First-principles data

Compound	Space group	System	Functional	Remark	Result
fluorite calcium fluoride	-	interstitial H next to a vacancy on the Ca sublattice	PBE0	v_Ca–H_i(-3) may not be converged	trap level E_t − E_v (−1/−3) 7.90 eV
Mg2SeO3F2	Pnma, No. 62	interstitial H	r²SCAN with HSE06 band edges	-	trap level E_t − E_v (+1/0) 3.16 eV; trap depth E_c − E_t (+1/0) 3.65 eV; trap level E_t − E_v (0/−1) 3.99 eV; trap depth E_c − E_t (0/−1) 2.82 eV
ordered CuGaSe1.5S0.5	C2, No. 5	vacancy on the Se sublattice, site 2a at 0 0.74 0	r²SCAN with HSE06 band edges	further charges may be stable	trap level E_t − E_v (+2/0) 0.17 eV; trap depth E_c − E_t (+2/0) 1.36 eV; trap level E_t − E_v (0/−2) 1.34 eV; trap depth E_c − E_t (0/−2) 0.20 eV
hafnium(IV) nitride	C2/m, No. 12	vacancy on the N sublattice, site 4i at 0.15 0 0.34	DFT-HSE06	further charges may be stable	trap level E_t − E_v (+3/+2) 1.27 eV; trap depth E_c − E_t (+3/+2) 0.62 eV
Y2O2Te	I4/mmm	O on Te's site	DFT-HSE06	-	trap level E_t − E_v (+2/0) 0.29 eV; trap depth E_c − E_t (+2/0) 1.36 eV
SnAl4Se7	Pc, No. 7	vacancy on the Al sublattice, site 2a at 0.5 0.07 0.0	r²SCAN+rVV10 with HSE06 band edges	-	trap level E_t − E_v (−2/−3) 1.94 eV; trap depth E_c − E_t (−2/−3) 1.27 eV
SrB2S4	P21/c, No. 14	Cl-for-S substitution, site 4e at 0.27 0.01 0.86	DFT-HSE06	-	trap level E_t − E_v (+1/−1) 2.11 eV; trap depth E_c − E_t (+1/−1) 1.71 eV
AlHg2AgTe4	I-42m, No. 121	Hg antisite on the Al site	r²SCAN+rVV10 with HSE06 band edges	-	trap level E_t − E_v (0/−1) 0.13 eV; trap depth E_c − E_t (0/−1) 0.84 eV
Y2BaTe4	Pnma, No. 62	K-for-Ba substitution	DD-RSH-CAM	-	trap level E_t − E_v (0/−1) 0.03 eV; trap depth E_c − E_t (0/−1) 1.56 eV
Ta6Sr3Si4O26	P-62m, No. 189	P-for-Si substitution	DFT-HSE06	-	trap level E_t − E_v (+1/0) 4.71 eV; trap depth E_c − E_t (+1/0) 0.00 eV
high-temperature clinoenstatite (magnesium metasilicate)	-	Co-for-Mg substitution, site 4e at 0 0.1 0.25	DFT-HSE06	-	trap level E_t − E_v (+1/0) 1.37 eV; trap depth E_c − E_t (+1/0) 5.21 eV; trap level E_t − E_v (0/−1) 5.98 eV; trap depth E_c − E_t (0/−1) 0.60 eV
gallium nitride	-	Zn-for-Ga substitution next to an As-for-N substitution	DFT-r2SCAN	As_N–Zn_Ga can rearrange into a lower defect	trap level E_t − E_v (+1/0) 0.13 eV; trap level E_t − E_v (0/−1) 1.04 eV
BiTeO4	C2, No. 5	Cl-for-O substitution, site 4c at 0.1 0.3 0.36	DD-RSH-CAM	-	trap level E_t − E_v (+1/−1) 3.05 eV; trap depth E_c − E_t (+1/−1) 1.43 eV
double perovskite MgLa2GeO6	-	Ge antisite on the Mg site	r²SCAN with HSE06 band edges	-	trap level E_t − E_v (+2/0) 4.32 eV; trap depth E_c − E_t (+2/0) 1.67 eV; trap level E_t − E_v (0/−2) 5.55 eV; trap depth E_c − E_t (0/−2) 0.45 eV
Ba2Cu2Cd2S5	C2/m	S vacancy, site 2a at 0 0 0	r²SCAN with HSE06 band edges	further charges may be stable	trap level E_t − E_v (+2/0) 0.93 eV; trap depth E_c − E_t (+2/0) 1.26 eV; trap level E_t − E_v (0/−1) 2.13 eV; trap depth E_c − E_t (0/−1) 0.06 eV
AsS	Pbcn	P on S's site, site 8d at 0.12 0.07 0.67	DFT-HSE06	-	trap level E_t − E_v (+1/−1) 0.19 eV; trap depth E_c − E_t (+1/−1) 1.02 eV
baddeleyite-type hafnium oxide	-	interstitial H next to a N-for-O substitution	PBE0	the host may rearrange around N_O–H_i(+5); N_O–H_i(+5) may not be converged	trap level E_t − E_v (+5/+2) 1.36 eV
CdGeAsP	Cc, No. 9	Tm-for-Cd substitution	r²SCAN with HSE06 band edges	further charges may be stable; 4f levels left out	trap level E_t − E_v (+1/0) 1.02 eV; trap depth E_c − E_t (+1/0) 0.01 eV
AgGaP2Se6	P-31c	interstitial H	r²SCAN+rVV10 with HSE06 band edges	-	trap level E_t − E_v (+1/−1) 0.85 eV; trap depth E_c − E_t (+1/−1) 0.51 eV
zinc oxide	-	Na-for-Zn substitution next to a Na-for-Zn substitution	PBE0	-	trap level E_t − E_v (−1/−2) 1.41 eV
chalcopyrite-type zinc germanium phosphide	-	Al-for-Zn substitution	r²SCAN with HSE06 band edges	further charges may be stable	trap level E_t − E_v (+1/0) 1.85 eV; trap depth E_c − E_t (+1/0) 0.03 eV
Zr2N2Se	P63/mmc, No. 194	Al-for-Zr substitution	DFT-HSE06	-	trap level E_t − E_v (0/−1) 0.01 eV; trap depth E_c − E_t (0/−1) 1.14 eV
PdCa4N2	Cmcm, No. 63	vacancy on the Ca sublattice, site 8f at 0 0.26 0.6	r²SCAN with HSE06 band edges	further charges may be stable	trap level E_t − E_v (+1/0) 0.29 eV; trap depth E_c − E_t (+1/0) 0.47 eV; trap level E_t − E_v (0/−1) 0.67 eV; trap depth E_c − E_t (0/−1) 0.09 eV
CdZn3O4	Pmn21	Ni on Zn's site, site 2a at 0 0.82 0.5	r²SCAN with HSE06 band edges	further charges may be stable	trap level E_t − E_v (+1/0) 1.42 eV; trap depth E_c − E_t (+1/0) 0.57 eV